Relaxed structures from a DFT study of these cases:
- a layer of atomic O on the Si-terminated IrSi(011) surface; axes b < a < c, 10.2 O atoms/nm²
- subsurface interstitial O under the Si-terminated IrSi(011) surface; axes b < a < c
- inward diffusion of O at the Si-terminated IrSi(011) surface; axes b < a < c
- outward diffusion of O at the Si-terminated IrSi(011) surface; axes b < a < c
- the transition state for diffusion of O into the Si-terminated IrSi(011) surface; axes b < a < c

They can include metastable forms, forms that only their symmetry keeps from distorting, and reference structures, such as a clean host or a free molecule. Many lattices were held, and may come from another functional. Learned potentials proposed many of the starting structures, and made any amorphous part.

A slab (32 Ir, 8 O and 32 Si atoms), relaxed in rev-vdW-DF2 with the first 20 atoms held:
72
Lattice="9.0045 0 0 -2.1388 8.7468 0 0 0 24.1" pbc="T T F"
Si 1.628 0.965 5.5
Si 7.384 2.563 5.5
Si 5.061 5.339 5.5
Si 1.812 6.936 5.5
Ir 3.87 0.513 6.288
Ir 8.356 0.492 6.288
Ir 2.784 4.865 6.288
Ir 7.303 4.887 6.288
Ir 0.675 2.987 6.55
Ir 5.194 3.008 6.55
Ir -0.377 7.381 6.55
Ir 4.108 7.36 6.55
Si 6.166 0.937 7.338
Si 2.918 2.535 7.338
Si 0.594 5.311 7.338
Si 6.351 6.908 7.338
Si 2.835 0.018 8.418
Si 8.591 1.615 8.418
Si 6.268 4.391 8.418
Si 3.02 5.989 8.418
Ir 3.989 3.908 9.225
Ir -0.504 3.934 9.288
Ir -1.542 8.246 9.261
Ir 2.942 8.318 9.256
Ir 1.886 2.027 9.417
Ir 5.319 6.381 9.381
Ir 6.381 2.081 9.483
Ir 0.843 6.414 9.453
Si 5.257 8.711 10.122
Si 1.809 4.349 10.189
Si 7.505 5.93 10.305
Si 4.11 1.636 10.369
Si 0.838 0.703 11.345
Si 7.277 3.52 11.394
Si 4.253 4.965 11.369
Si 1.853 7.789 11.351
Ir 4.146 7.383 11.817
Ir 0.636 3.041 11.864
Ir -0.459 7.269 12.017
Ir 7.598 1.136 12.136
Ir 2.064 5.51 12.286
Ir 5.116 2.89 12.419
Ir 6.304 5.564 12.534
Ir 3.053 0.905 12.577
Si 2.807 3.277 12.964
Si 5.459 0.51 13.123
Si -0.094 5.201 13.276
Si 6.563 7.95 13.284
Ir 7.556 3.42 13.875
Ir 0.89 7.152 14.436
Ir 4.591 7.068 14.486
Ir 1.107 2.801 14.612
Ir 3.616 4.526 14.729
Si 1.914 0.58 14.81
O -1.76 8.578 14.781
Ir 7.405 0.956 14.894
Si 6.023 5.098 15.013
Ir 4.781 0.206 15.308
Ir 5.512 2.719 15.515
Si 2.642 6.327 15.819
Si -0.287 5.934 15.902
O 7.106 5.827 16.118
O 2.919 0.925 16.202
Si 3.157 2.684 16.257
Si 4.252 8.053 16.743
Si 0.727 3.355 16.875
Si 7.142 1.881 17.02
O 0.468 5.022 17.034
O 3.235 6.838 17.35
O 2.215 3.08 17.599
O -0.552 2.644 17.679
O 6.894 0.418 17.885

A slab (32 Ir, 8 O and 32 Si atoms), relaxed in rev-vdW-DF2 with the first 20 atoms held:
72
Lattice="9.0045 0 0 -2.1388 8.7468 0 0 0 24.1" pbc="T T F"
Si 1.628 0.965 5.5
Si 7.384 2.563 5.5
Si 5.061 5.339 5.5
Si 1.812 6.936 5.5
Ir 3.87 0.513 6.288
Ir 8.356 0.492 6.288
Ir 2.784 4.865 6.288
Ir 7.303 4.887 6.288
Ir 0.675 2.987 6.55
Ir 5.194 3.008 6.55
Ir -0.377 7.381 6.55
Ir 4.108 7.36 6.55
Si 6.166 0.937 7.338
Si 2.918 2.535 7.338
Si 0.594 5.311 7.338
Si 6.351 6.908 7.338
Si 2.835 0.018 8.418
Si 8.591 1.615 8.418
Si 6.268 4.391 8.418
Si 3.02 5.989 8.418
Ir 3.994 3.898 9.227
Ir -1.558 8.244 9.225
Ir -0.496 3.947 9.253
Ir 2.952 8.308 9.254
Ir 1.892 2.014 9.449
Ir 5.325 6.364 9.397
Ir 6.394 2.07 9.511
Ir 0.843 6.426 9.49
Si 5.246 8.672 10.121
Si 1.823 4.348 10.165
Si 7.521 5.967 10.345
Si 4.144 1.63 10.35
Si 0.826 0.684 11.297
Si 7.179 3.557 11.329
Si 4.211 4.956 11.401
Si 1.858 7.797 11.372
Ir 0.501 3.141 11.804
Ir 4.162 7.398 11.889
Ir 7.617 1.17 12.101
Ir -0.451 7.272 12.153
Ir 2.038 5.498 12.251
Ir 2.98 0.998 12.418
Ir 5.073 2.901 12.492
Ir 6.304 5.518 12.518
Si 2.623 3.255 13.085
Si 5.39 0.526 13.158
Si 6.481 7.968 13.221
Si -0.169 5.108 13.252
Ir 7.435 3.355 13.86
Ir 0.594 1.622 13.983
Si 2.224 0.075 14.616
Ir 4.764 6.942 14.572
Ir 3.724 4.421 14.725
Ir 0.941 6.676 14.65
Ir 7.324 0.828 14.867
Si 6.099 5 15.129
Ir 4.786 0.015 15.352
Ir 5.48 2.595 15.548
O 1.272 2.67 15.691
Si 2.8 6.166 15.937
O 2.925 0.852 16.012
Si -0.275 5.625 16.148
Si 3.065 2.596 16.23
O 7.117 5.604 16.358
Si 4.371 7.913 16.757
Si 7.118 1.682 17.03
Si 0.792 3.105 17.234
O 0.412 4.703 17.31
O 3.387 6.703 17.437
O -0.525 2.315 17.759
O 2.346 2.88 17.767
O 6.891 0.261 17.944

A slab (32 Ir, 8 O and 32 Si atoms), relaxed in rev-vdW-DF2 with the first 20 atoms held:
72
Lattice="9.0045 0 0 -2.1388 8.7468 0 0 0 24.1" pbc="T T F"
Si 1.628 0.965 5.5
Si 7.384 2.563 5.5
Si 5.061 5.339 5.5
Si 1.812 6.936 5.5
Ir 3.87 0.513 6.288
Ir 8.356 0.492 6.288
Ir 2.784 4.865 6.288
Ir 7.303 4.887 6.288
Ir 0.675 2.987 6.55
Ir 5.194 3.008 6.55
Ir -0.377 7.381 6.55
Ir 4.108 7.36 6.55
Si 6.166 0.937 7.338
Si 2.918 2.535 7.338
Si 0.594 5.311 7.338
Si 6.351 6.908 7.338
Si 2.835 0.018 8.418
Si 8.591 1.615 8.418
Si 6.268 4.391 8.418
Si 3.02 5.989 8.418
Ir -0.439 3.91 9.17
Ir 4.003 3.919 9.327
Ir 5.241 6.432 9.3
Ir -1.551 8.272 9.281
Ir 2.921 8.317 9.323
Ir 1.893 2.036 9.427
Ir 6.37 2.077 9.487
Ir 0.858 6.417 9.496
Si -1.434 6.001 10.065
Si 5.235 8.693 10.126
Si 1.814 4.36 10.263
Si 4.089 1.644 10.447
Si 7.259 3.415 11.342
O 6.896 5.05 11.283
Si 0.817 0.737 11.356
Si 1.811 7.763 11.423
Si 4.198 4.964 11.506
Ir 0.587 3.041 11.87
Ir 4.167 7.353 11.867
Ir 7.483 1.183 12.102
Ir -0.57 7.357 12.179
Ir 1.953 5.546 12.416
Ir 5.073 2.927 12.598
Ir 3.078 0.888 12.65
Si 2.709 3.241 13.058
Ir 6.154 5.72 13.058
Si 5.451 0.461 13.19
Si 6.421 8.104 13.282
Si -0.167 5.269 13.473
Ir 7.52 3.451 13.86
Ir 0.701 7.247 14.6
Ir 0.995 2.677 14.681
Ir 3.567 4.571 14.748
Ir 4.621 7.133 14.715
Ir 7.629 0.984 14.871
Si 1.932 0.629 15.1
Ir 4.848 0.274 15.382
Si 5.982 5.153 15.371
Ir 5.604 2.795 15.602
Si 2.568 6.396 15.83
Si -0.334 5.989 16.132
O 3.088 1.086 16.322
Si 3.288 2.825 16.361
O 7.081 5.863 16.455
Si 0.745 3.33 16.939
Si 4.205 8.007 16.867
Si 7.223 1.838 17.046
O 0.468 4.982 17.126
O 3.097 6.862 17.424
O 2.257 3.148 17.642
O -0.49 2.583 17.775
O 6.939 0.388 17.928

A slab (32 Ir, 8 O and 32 Si atoms), relaxed in rev-vdW-DF2 with the first 20 atoms held:
72
Lattice="9.0045 0 0 -2.1388 8.7468 0 0 0 24.1" pbc="T T F"
Si 1.628 0.965 5.5
Si 7.384 2.563 5.5
Si 5.061 5.339 5.5
Si 1.812 6.936 5.5
Ir 3.87 0.513 6.288
Ir 8.356 0.492 6.288
Ir 2.784 4.865 6.288
Ir 7.303 4.887 6.288
Ir 0.675 2.987 6.55
Ir 5.194 3.008 6.55
Ir -0.377 7.381 6.55
Ir 4.108 7.36 6.55
Si 6.166 0.937 7.338
Si 2.918 2.535 7.338
Si 0.594 5.311 7.338
Si 6.351 6.908 7.338
Si 2.835 0.018 8.418
Si 8.591 1.615 8.418
Si 6.268 4.391 8.418
Si 3.02 5.989 8.418
Ir -1.586 8.307 9.158
Ir -0.499 3.923 9.299
Ir 3.968 3.939 9.256
Ir 2.937 8.289 9.27
Ir 0.769 6.449 9.404
Ir 5.364 6.358 9.383
Ir 1.949 2.027 9.487
Ir 6.34 2.085 9.494
Si 5.228 8.692 10.083
Si 1.854 4.464 10.353
Si -1.454 6.002 10.383
Si 4.082 1.515 10.517
Si 0.67 0.804 11.174
Si 2.069 7.456 11.337
Si 7.279 3.556 11.385
Si 4.382 4.825 11.431
Ir 4.388 7.25 11.85
Ir 0.682 3.055 11.911
Ir 7.48 1.238 12.043
Ir 0.029 6.739 12.217
O -1.155 8.431 12.444
Ir 5.094 2.744 12.458
Ir 2.346 5.331 12.649
Ir 6.434 5.469 12.623
Ir 3.428 0.453 12.84
Si 2.778 2.841 13.107
Si 6.364 7.898 13.177
Si 5.686 0.269 13.283
Si 0.227 4.889 13.68
Ir 7.594 3.306 13.918
Ir 4.773 6.747 14.629
Ir 1.027 2.331 14.698
Ir 7.696 0.75 14.778
Ir 3.768 4.129 14.812
Ir 0.932 6.95 14.781
Si 2.161 0.377 15.2
Si 6.173 4.872 15.194
Ir 2.918 8.715 15.485
Ir 5.83 2.461 15.714
Si 2.799 5.969 15.877
Si -0.203 5.668 16.23
O 3.306 0.81 16.421
O 7.184 5.567 16.396
Si 3.587 2.533 16.542
Si 4.452 7.583 16.821
Si 0.917 2.961 16.97
Si 7.467 1.389 17.066
O 0.524 4.579 17.195
O 3.405 6.419 17.439
O 2.421 2.842 17.698
O -0.257 2.123 17.811
O 5.128 8.652 17.893

A slab (32 Ir, 8 O and 32 Si atoms), relaxed in rev-vdW-DF2 with the first 20 atoms held:
72
Lattice="9.0045 0 0 -2.1388 8.7468 0 0 0 24.1" pbc="T T F"
Si 1.628 0.965 5.5
Si 7.384 2.563 5.5
Si 5.061 5.339 5.5
Si 1.812 6.936 5.5
Ir 3.87 0.513 6.288
Ir 8.356 0.492 6.288
Ir 2.784 4.865 6.288
Ir 7.303 4.887 6.288
Ir 0.675 2.987 6.55
Ir 5.194 3.008 6.55
Ir -0.377 7.381 6.55
Ir 4.108 7.36 6.55
Si 6.166 0.937 7.338
Si 2.918 2.535 7.338
Si 0.594 5.311 7.338
Si 6.351 6.908 7.338
Si 2.835 0.018 8.418
Si 8.591 1.615 8.418
Si 6.268 4.391 8.418
Si 3.02 5.989 8.418
Ir 3.984 3.904 9.183
Ir 2.966 8.313 9.248
Ir -0.473 3.933 9.296
Ir -1.565 8.265 9.263
Ir 0.832 6.442 9.447
Ir 5.323 6.379 9.384
Ir 1.892 2.018 9.468
Ir 6.386 2.083 9.467
Si 7.405 0.006 10.169
Si 1.832 4.366 10.199
Si 4.14 1.627 10.336
Si 7.525 5.954 10.286
Si 4.219 4.926 11.327
Si 1.82 7.806 11.35
Si 0.806 0.698 11.357
Si 7.271 3.474 11.361
Ir 4.166 7.392 11.812
Ir 0.557 3.151 11.873
Ir -0.522 7.266 12.08
Ir 3.081 0.956 12.336
Ir 7.623 1.145 12.276
Ir 5.108 2.842 12.346
Ir 2.1 5.505 12.291
Ir 6.26 5.479 12.467
Si 5.418 0.498 13.121
Si -0.151 5.116 13.108
Si 6.377 7.807 13.19
Si 3.096 3.645 13.441
O 1.814 2.5 13.497
Ir 7.489 3.412 13.969
Ir 4.029 6.528 14.35
Ir 0.647 6.765 14.608
Si 5.817 5.014 14.898
Ir 7.267 0.184 14.976
Ir 0.43 1.693 15.011
Ir 2.372 8.727 15.161
Ir 5.581 2.352 15.349
Si -0.34 8.625 15.549
Ir 3.71 4.032 15.572
Si -0.676 5.146 15.642
O 6.816 5.74 16.037
Si 2.308 5.853 15.986
Si 2.485 2.253 16.47
O 2.953 0.602 16.646
Si 3.834 7.79 16.714
Si 6.796 1.416 17.048
O -0.052 4.406 16.974
Si 0.146 2.766 17.089
O 2.927 6.578 17.404
O 1.595 2.537 17.86
O 6.284 0.112 17.964
O 7.893 2.196 17.983

A slab (32 Ir, 8 O and 32 Si atoms), relaxed in rev-vdW-DF2 with the first 20 atoms held:
72
Lattice="9.0045 0 0 -2.1388 8.7468 0 0 0 24.1" pbc="T T F"
Si 1.628 0.965 5.5
Si 7.384 2.563 5.5
Si 5.061 5.339 5.5
Si 1.812 6.936 5.5
Ir 3.87 0.513 6.288
Ir 8.356 0.492 6.288
Ir 2.784 4.865 6.288
Ir 7.303 4.887 6.288
Ir 0.675 2.987 6.55
Ir 5.194 3.008 6.55
Ir -0.377 7.381 6.55
Ir 4.108 7.36 6.55
Si 6.166 0.937 7.338
Si 2.918 2.535 7.338
Si 0.594 5.311 7.338
Si 6.351 6.908 7.338
Si 2.835 0.018 8.418
Si 8.591 1.615 8.418
Si 6.268 4.391 8.418
Si 3.02 5.989 8.418
Ir 4.011 3.904 9.207
Ir -0.519 3.948 9.318
Ir -1.519 8.209 9.254
Ir 1.796 2.06 9.385
Ir 5.293 6.385 9.352
Ir 2.888 8.335 9.416
Ir 6.399 2.057 9.468
Ir 0.859 6.395 9.477
Si 4.067 1.68 10.123
Si 5.279 8.686 10.094
Si 1.847 4.371 10.249
Si 7.502 5.949 10.343
Si 0.898 0.705 11.347
Si 7.221 3.474 11.371
Si 4.431 4.853 11.395
Si 1.949 7.637 11.534
O 3.73 2.071 11.794
Ir 0.605 3.061 11.903
Ir 4.334 7.274 11.864
Ir 7.614 1.168 12.053
Ir -0.46 7.278 12.122
Ir 2.285 5.358 12.41
Ir 6.437 5.432 12.614
Ir 5.399 2.847 12.879
Si 2.661 2.945 13.047
Ir 3.255 0.506 13.141
Si -0.011 5.118 13.183
Si 6.447 7.858 13.186
Si 5.708 0.33 13.283
Ir 7.737 3.381 14.102
Ir 1.035 2.025 14.618
Ir 4.685 6.719 14.599
Ir 0.877 6.876 14.565
Ir 3.695 4.133 14.736
Ir 7.674 0.679 14.801
Si 6.084 4.893 15.221
Si 2.152 0.145 15.347
Ir 2.858 8.663 15.428
Ir 5.748 2.444 15.674
Si -0.318 5.239 15.753
Si 2.624 5.926 15.838
O 7.172 5.618 16.305
O 3.285 0.685 16.527
Si 3.537 2.426 16.495
Si 4.318 7.522 16.813
Si 0.852 2.801 16.851
O 0.494 4.427 16.929
Si 7.34 1.334 17.067
O 3.241 6.367 17.398
O 2.346 2.763 17.608
O -0.321 2.027 17.746
O 5 8.59 17.885

A slab (32 Ir, 8 O and 32 Si atoms), relaxed in rev-vdW-DF2 with the first 20 atoms held:
72
Lattice="9.0045 0 0 -2.1388 8.7468 0 0 0 24.1" pbc="T T F"
Si 1.628 0.965 5.5
Si 7.384 2.563 5.5
Si 5.061 5.339 5.5
Si 1.812 6.936 5.5
Ir 3.87 0.513 6.288
Ir 8.356 0.492 6.288
Ir 2.784 4.865 6.288
Ir 7.303 4.887 6.288
Ir 0.675 2.987 6.55
Ir 5.194 3.008 6.55
Ir -0.377 7.381 6.55
Ir 4.108 7.36 6.55
Si 6.166 0.937 7.338
Si 2.918 2.535 7.338
Si 0.594 5.311 7.338
Si 6.351 6.908 7.338
Si 2.835 0.018 8.418
Si 8.591 1.615 8.418
Si 6.268 4.391 8.418
Si 3.02 5.989 8.418
Ir 3.976 3.914 9.242
Ir 2.973 8.299 9.223
Ir -0.467 3.943 9.275
Ir -1.555 8.267 9.29
Ir 5.325 6.398 9.383
Ir 0.829 6.453 9.423
Ir 1.888 2.022 9.493
Ir 6.412 2.072 9.455
Si 4.131 1.531 10.189
Si 5.258 8.728 10.176
Si 1.809 4.435 10.258
Si 7.528 5.948 10.306
Si 7.28 3.528 11.347
Si 4.213 5.123 11.323
Si 0.715 0.673 11.406
Si 1.94 7.852 11.384
Ir 4.257 7.384 11.844
Ir 4.964 2.977 11.892
Ir 0.579 3.127 11.896
Ir -0.391 7.295 12.04
Ir 7.561 1.234 12.206
Ir 2.956 1.047 12.26
Ir 6.43 5.476 12.442
Ir 2.069 5.628 12.483
Si 2.736 3.319 12.96
Si -0.143 5.236 13.327
Ir 2.773 8.37 13.814
Si 5.476 1.869 13.852
Ir 7.651 3.417 13.951
Si -1.608 7.998 14.013
Ir 0.872 1.686 14.114
Ir 5.205 7.092 14.318
Ir 3.899 4.537 14.52
Ir 0.625 6.925 14.789
Si 2.869 0.548 14.869
Ir 7.467 0.888 14.94
Si 6.277 5.177 15.125
Si 2.838 6.421 15.412
Si 2.425 2.986 15.535
Ir 5.732 3.029 15.766
O 3.27 1.636 16.131
O 7.029 5.742 16.54
Si 4.669 7.959 16.511
O 1.396 3.7 16.591
Si -0.362 6.014 16.611
O 3.352 7.054 16.924
Si 8.033 1.34 17.188
O 7.485 2.98 17.334
Si 0.115 3.48 17.589
O 5.296 8.69 17.902
O -0.005 5.089 17.982
O 0.382 1.89 18.077

A slab (32 Ir, 8 O and 32 Si atoms), relaxed in rev-vdW-DF2 with the first 20 atoms held:
72
Lattice="9.0045 0 0 -2.1388 8.7468 0 0 0 24.1" pbc="T T F"
Si 1.628 0.965 5.5
Si 7.384 2.563 5.5
Si 5.061 5.339 5.5
Si 1.812 6.936 5.5
Ir 3.87 0.513 6.288
Ir 8.356 0.492 6.288
Ir 2.784 4.865 6.288
Ir 7.303 4.887 6.288
Ir 0.675 2.987 6.55
Ir 5.194 3.008 6.55
Ir -0.377 7.381 6.55
Ir 4.108 7.36 6.55
Si 6.166 0.937 7.338
Si 2.918 2.535 7.338
Si 0.594 5.311 7.338
Si 6.351 6.908 7.338
Si 2.835 0.018 8.418
Si 8.591 1.615 8.418
Si 6.268 4.391 8.418
Si 3.02 5.989 8.418
Ir 3.983 3.893 9.223
Ir 2.951 8.3 9.245
Ir -0.492 3.937 9.291
Ir -1.56 8.269 9.293
Ir 0.831 6.442 9.434
Ir 5.313 6.395 9.364
Ir 1.882 2.013 9.461
Ir 6.403 2.065 9.464
Si 5.243 8.725 10.148
Si 4.135 1.571 10.229
Si 1.796 4.383 10.207
Si 7.519 5.965 10.293
Si 4.208 5.096 11.286
Si 0.642 0.725 11.393
Si 7.347 3.499 11.39
Si 1.877 7.941 11.433
Ir 4.175 7.35 11.762
Ir 0.61 3.113 11.926
Ir 5.034 3.044 11.975
Ir -0.422 7.399 12.024
Ir 7.43 1.172 12.221
Ir 2.929 1.17 12.259
Ir 2.019 5.628 12.285
Ir 6.464 5.496 12.442
Si 2.765 3.429 13.051
Si -0.193 5.167 13.112
Ir 2.986 8.739 13.695
Si 5.855 2.203 13.981
Ir 5.519 7.57 13.99
Si -1.256 8.435 14.043
Ir 4.108 4.918 14.263
Ir 1.2 2.107 14.403
Ir 0.785 7.146 14.673
Si 3.206 0.799 14.913
Ir 7.846 1.291 14.999
Ir -0.765 4.028 15.091
Si 6.288 5.472 15.065
Si 3.157 6.851 15.277
Si 2.887 3.391 15.66
Ir 5.734 3.306 15.939
O 3.731 1.962 16.108
Si -0.518 6.178 16.34
Si 5.52 7.902 16.46
O 6.741 6.556 16.599
O 3.991 7.263 16.696
O 2.124 3.967 17.006
Si 0.478 3.949 17.119
Si 7.811 1.673 17.334
O 6.339 2.329 17.605
O 0.017 5.443 17.738
O 8.026 0.078 17.81
O -0.009 2.645 17.993

A slab (32 Ir, 8 O and 32 Si atoms), relaxed in rev-vdW-DF2 with the first 20 atoms held:
72
Lattice="9.0045 0 0 -2.1388 8.7468 0 0 0 24.1" pbc="T T F"
Si 1.628 0.965 5.5
Si 7.384 2.563 5.5
Si 5.061 5.339 5.5
Si 1.812 6.936 5.5
Ir 3.87 0.513 6.288
Ir 8.356 0.492 6.288
Ir 2.784 4.865 6.288
Ir 7.303 4.887 6.288
Ir 0.675 2.987 6.55
Ir 5.194 3.008 6.55
Ir -0.377 7.381 6.55
Ir 4.108 7.36 6.55
Si 6.166 0.937 7.338
Si 2.918 2.535 7.338
Si 0.594 5.311 7.338
Si 6.351 6.908 7.338
Si 2.835 0.018 8.418
Si 8.591 1.615 8.418
Si 6.268 4.391 8.418
Si 3.02 5.989 8.418
Ir 3.993 3.916 9.243
Ir 2.959 8.319 9.19
Ir -0.486 3.942 9.283
Ir -1.564 8.275 9.267
Ir 5.348 6.374 9.41
Ir 1.929 1.996 9.491
Ir 6.393 2.097 9.469
Ir 0.819 6.449 9.461
Si 5.235 8.685 10.144
Si 1.799 4.352 10.194
Si 4.177 1.629 10.347
Si 7.534 5.971 10.342
Si 1.813 7.821 11.25
Si 0.674 0.639 11.417
Si 7.278 3.562 11.37
Si 4.272 4.99 11.375
Ir 4.097 7.37 11.798
Ir 0.589 3.06 11.914
Ir 7.504 1.271 12.034
Ir -0.486 7.288 12.133
Ir 2.878 1.02 12.283
Ir 2.063 5.466 12.279
Ir 5.089 2.88 12.373
Ir 6.359 5.507 12.505
Si 2.765 3.273 12.95
Si -0.056 5.196 13.328
Si 5.799 0.757 13.578
Ir 2.117 7.809 13.666
Si 6.859 7.633 13.939
Ir 7.619 3.406 13.976
Ir 4.594 6.937 14.411
Ir 1.136 2.296 14.635
Si 2.691 0.522 14.832
Ir 7.915 0.839 14.779
Ir 3.386 4.451 14.782
Si 5.733 4.826 14.909
Ir -0.028 6.894 14.987
Ir 5.531 2.417 15.255
Si 2.111 6.216 15.664
Si -0.9 4.96 15.972
O 3.733 1.202 16.066
Si 2.973 2.713 16.21
O 6.5 5.177 16.385
Si 4.303 7.298 16.626
Si 0.631 2.685 16.985
Si 7.39 1.082 17.078
O 2.839 6.724 17.12
O 6.123 2.1 17.187
O -0.114 4.147 17.16
O 2.167 2.814 17.648
O 4.882 8.327 17.737
O -0.245 1.593 17.849
